Calculated properties

## lead titanium hafnium oxide Pb2TiHfO6 (No. 99)
DFT (PBEsol) results
remark: doubtful
electron effective mass m*: 0.81 m_e

## Bi2S2Se (No. 166)
rev-vdW-DF2 results
elastic constant C13: 23.15 GPa
elastic constant C33: 41.52 GPa
elastic constant C44: 26.13 GPa
ν_H: 0.245

## CsRhS2 (Immm)
BEEF-vdW results
remark: doubtful: it includes the strain energy of another functional's geometry
formation energy from the elements: -0.7 eV atom⁻¹

## indium bismuth phosphide In4Bi3P (No. 215)
PET-OMAD-S (machine-learned potential) results
formation energy from the elements: 0.0 eV atom⁻¹

## CdYZn4 (P6/mmm), on the lattice of MgYZn4
optPBE-vdW results
electronic DOS in a window of about ±0.2 eV centered on the Fermi energy: 0.456 states/eV per atom

## TaPdS2 (R-3m)
r2SCAN meta-GGA results
formation energy from the elements: -0.8 eV atom⁻¹

## scandium indium gallium nitride Sc2InGaN4 (No. 38), uniaxial strain ε = -1.2% along [100]
r2SCAN meta-GGA results
length of lattice vector a: 3.376 Å
b-axis length: 6.853 Å
c: 9.650 Å
D_calc: 4.917 g cm⁻³
average distance from each atom to its closest neighbor: 2.036 Å
minimum first-shell distance around N: 1.989 Å

## MoNb3C2N2 (No. 156)
WC results
calculated VBM–CBM gap: 0.0 eV

## ScNi4Sb (F-43m)
HSE06 hybrid DFT results
remark: doubtful: it includes the strain energy of another functional's geometry
formation energy from the elements: -0.3 eV atom⁻¹

## mercury zinc selenide Hg2ZnSe3 (No. 156), at 4 gigapascals
SOGGA results
remark: without LO-TO splitting
highest-frequency Γ mode without LO–TO splitting: 236 cm^-1

## orthorhombic LaTaO4, -1.5% (100) biaxial strain
r²SCAN+SOC results
strain energy: 4.377 meV per atom
mean in-plane stress (negative in compression): -3.479 GPa

## NaRhS2 (P-3m1)
PBE0 results
calculated smallest direct gap: 2.977 eV

## indium gold antimonide InAuSb2 (No. 65)
HSE06 hybrid DFT results
remark: doubtful: it includes the strain energy of another functional's geometry
formation energy from the elements: 0.0 eV atom⁻¹

## intermetallic Zr4NiCu (No. 97)
mBEEF results
formation energy from the elements: -0.2 eV atom⁻¹

## In5PAs2Sb2 (No. 44)
DFT (PBEsol) results
remark: without LO-TO splitting
highest-frequency Γ mode without LO–TO splitting: 305 cm^-1

## intermetallic MnPd2Ga (No. 225)
MACE-MPA-0 (machine-learned potential) results
lowest zone-centre optic mode frequency (negative when imaginary): 123.7 cm^-1

## calcium scandium oxide Ca3Sc4O9 (No. 148)
r2SCAN meta-GGA results
V/N: 13 A^3/atom

## Cs2HgSiSe4 (No. 121)
HISS results
electron effective mass m*: 0.34 m_e

## mercury zinc telluride Hg3ZnTe4 (No. 38)
Stillinger-Weber (force field) results
V/N: 32 A^3/atom

## VF2Cl2 (No. 13), at 1.5 gigapascals
HISS results
calculated VBM–CBM gap: 3.1 eV

## strontium mercury silicide SrHgSi (No. 194), uniaxial strain ε = +2.4% along [0001]
HSE06 hybrid DFT results
calculated VBM–CBM gap: 0.0 eV

## Rb2NaP (P63/mmc)
DD-RSH-CAM results
calculated VBM–CBM gap: 1.2 eV

## intermetallic LaZnInGa2 (No. 44)
DFT (PBEsol) results
bulk modulus B_0: 73 GPa

## titanium silver boride TiAgB (No. 63), +2.4% (100) biaxial strain
r2SCAN meta-GGA results
length of lattice vector a: 3.261 Å
b-axis length: 15.13 Å
c: 3.133 Å
D_calc: 7.155 g cm⁻³
average distance from each atom to its closest neighbor: 2.205 Å
minimum first-shell distance around B: 1.789 Å